Computed values

We ran r2SCAN on HfVCN (space group I-4m2, No. 119) (in the TiHfCN lattice) and found that its DOS within ~0.2 eV of E_F is 0.444 states/eV per atom.

We ran revPBE on Ni3AuSn2 (space group P-3m1) and found that its DOS within ~0.2 eV of E_F is 0.433 states/eV per atom.

We ran WC on Na6CS (space group Pmmm, No. 47) and found that its DOS within ~0.2 eV of E_F is 0.301 states/eV per atom.

When Pd (space group Fm-3m) (at 5 GPa) is calculated with LDA, the DOS within ~0.2 eV of E_F is 2.190 states/eV per atom and the average band velocity magnitude at E_F is 2.880 10⁵ m/s.

When sudburyite (PdSb) (space group P63/mmc) is calculated with PBEsol, the DOS within ~0.2 eV of E_F is 0.476 states/eV per atom.

When B2 AlRu (space group Pm-3m, No. 221) (at 4 GPa) is calculated with SCAN, the DOS within ~0.2 eV of E_F is 0.718 states/eV per atom and the average band velocity magnitude at E_F is 6.128 10⁵ m/s.

When MoW6Ta (space group P2/m, No. 10) (-1% equibiaxial strain in (001)) is calculated with PBE+SOC, the DOS within ~0.2 eV of E_F is 0.425 states/eV per atom.

When IrRuSi4 (space group R-3m, No. 166) is calculated with PBE, the DOS within ~0.2 eV of E_F is 0.545 states/eV per atom.

When GePbCSn (space group Pmm2) is calculated with AM05, the DOS within ~0.2 eV of E_F is 0.345 states/eV per atom and the average band velocity magnitude at E_F is 6.457 10⁵ m/s.

When Al3Cu (space group C2/m, No. 12) is calculated with PBEsol, the DOS within ~0.2 eV of E_F is 0.338 states/eV per atom, the average band velocity magnitude at E_F is 11.01 10⁵ m/s, the modulus of rigidity (Hill average) is 40.40 GPa, the Hill-averaged Young's modulus is 106.8 GPa, the Poisson's ratio from the Hill-averaged bulk and shear moduli is 0.322 and the longitudinal sound velocity v_l (polycrystalline) is 6.143 km s⁻¹.

We ran AM05 on BiSrNO2 (space group I4/mcm, No. 140) (at 2.5 GPa) (remark: doubtful) and found that its DOS within ~0.2 eV of E_F is 0.365 states/eV per atom.

When Ga2InN2Sb (space group Imm2, No. 44) (+2% biaxial (001) strain at constant perpendicular cell length) is calculated with PBEsol, the DOS within ~0.2 eV of E_F is 0.200 states/eV per atom and the ⟨σ_∥⟩ (tension positive) is 3.674 GPa.